DFT results

crystal & symmetry & system & method & remark & result & observed \\
\hline
B2 ScRu & Pm-3m & - & WC & - & electronic density of states near the Fermi level (within about 0.2 eV) 0.918 states/eV per atom; average Fermi velocity 5.179 10⁵ m/s & - \\
NbS2 & P-3m1 & - & LDA+SOC & - & electronic density of states near the Fermi level (within about 0.2 eV) 0.543 states/eV per atom; average Fermi velocity 4.879 10⁵ m/s & - \\
GeSn$_{5}$ & P3m1 & -4.5% uniaxial deformation along [0001], cell otherwise fixed & LAK & - & electronic density of states near the Fermi level (within about 0.2 eV) 0.055 states/eV per atom & - \\
V3NiSi4 & R3 & - & PET-OMat-S (machine-learned potential) & - & V/N 12.9 Å³ per atom & - \\
Ta$_{4}$NbW$_{3}$C$_{4}$ & Pm & - & MACE-MPA-0 (machine-learned potential) & - & ΔH$_{f}$ -0.41 eV atom⁻¹ & - \\
Al$_{2}$InGa$_{3}$As$_{6}$ & P31m & (0001)-plane biaxial strain: +0.8% & MACE-MPA-0 (machine-learned potential) & without LO-TO splitting & top zone-centre optical mode 331 cm^-1 & - \\
ZrTiSe$_{4}$ & - & 2D sheet, biaxially strained in plane by +0.5% & LDA & - & elastic strain energy 0.390 meV atom⁻¹; average in-plane stress (tensile positive) 0.431 N/m & - \\
V3Mn2CoC & Fd-3m & - & PBE & - & magnetization M 0.48 μ_B/atom & - \\
LaCeO$_{3}$ & P3m1 & (0001)-plane biaxial strain: +0.8% & PBEsol & - & magnetization M 0.20 μ_B/atom & - \\
Co & Fm-3m & - & PBEsol & - & magnetization M 1.63 μ_B/atom & saturation moment per atom 1.7 μB (fcc, approximate value) \\
calcium carbonate & Ama2 & - & PBEsol & - & ΔE relative to Pnma 31.68 meV atom⁻¹ & - \\
Li$_{2}$ZnTiO$_{4}$ & P-6m2 & - & PET-OMat-S (machine-learned potential) & without LO-TO splitting & top zone-centre optical mode 707 cm^-1 & - \\